Calculated properties

r²SCAN+SOC run on BaZn3P3 (Pm-3n) finished: electronic DOS in a window of about ±0.4 eV centered on the Fermi energy = 0.173 states/eV per atom